DFT results

Q: What does optB86b-vdW give for a bilayer of GaSe-type GaInS2 (S-Ga-In-S from the bottom) on GaSe-type GaInS2 (S-In-Ga-S from the bottom) in AbbA AccA stacking (sites lettered from the bottom, anions in capitals) (remark: not checked against measurements)?
A: The energy relative to AbbA BaaB stacking is 75.38 meV per unit cell and the interlayer spacing between the facing atomic planes is 3.734 Å.

Q: What does DFT-LDA give for an antiparallel bilayer of GaSe-type AlSe on GaSe midway between AbbA BaaB and AbbA CbbC stacking (registry given bottom first, anions in caps, strained to a shared lattice constant a) (remark: not checked against measurements)?
A: The energy relative to AbbA BaaB stacking is 13.78 meV per unit cell, the interlayer spacing between the facing atomic planes is 3.277 Å and the electrostatic potential step (vacuum above minus below) is 41.7 mV.

Q: What does DFT-LDA give for a bilayer of GaSe-type GaInS2 (S-Ga-In-S from the bottom) on GaSe in AbbA CbbC stacking (registry given bottom first, anions in caps, strained to a shared lattice constant a) (remark: not checked against measurements)?
A: The energy relative to AbbA BaaB stacking is -1.43 meV per unit cell, the interlayer spacing between the facing atomic planes is 2.966 Å, the electrostatic potential step (vacuum above minus below) is -397.4 mV, the interlayer shear mode of rigid layers is 16.6 cm-1 and the interlayer breathing mode of rigid layers is 25.1 cm-1.

Task: estimate the rev-vdW-DF2 result for a bilayer of GaSe-type Ga2SSe (S-Ga-Ga-Se from the bottom) in AbbA AccA stacking (site order: bottom to top, uppercase = anion) (remark: not checked against measurements; sensitive to the choice of valence shells).
Answer: energy relative to AbbA BaaB stacking 62.28 meV per unit cell and interlayer spacing between the facing atomic planes 3.801 Å

Task: estimate the rev-vdW-DF2 result for a bilayer of GaSe-type In2SeTe (Se-In-In-Te from the bottom) on GaSe-type In2SeTe (Te-In-In-Se from the bottom) midway between AbbA BaaB and AbbA CbbC stacking (site order: bottom to top, uppercase = anion) (remark: not checked against measurements; sensitive to the choice of valence shells).
Answer: energy relative to AbbA BaaB stacking 16.88 meV per unit cell and interlayer spacing between the facing atomic planes 3.090 Å

Task: estimate the DFT-LDA result for a bilayer of GaSe-type Ga2SeTe (Se-Ga-Ga-Te from the bottom) on GaSe-type Ga2SeTe (Te-Ga-Ga-Se from the bottom) in AbbA AccA stacking (site order: bottom to top, uppercase = anion) (remark: not checked against measurements).
Answer: energy relative to AbbA BaaB stacking 66.90 meV per unit cell and interlayer spacing between the facing atomic planes 3.844 Å

Q: What does HSE06-D3(BJ) on r2SCAN+rVV10 geometries give for an antiparallel bilayer of GaSe-type InS in AbbA AccA stacking (site order: bottom to top, uppercase = anion) (remark: not checked against measurements; sensitive to the layer spacing, which this method didn't relax)?
A: The energy relative to AbbA BaaB stacking is 121.79 meV per unit cell.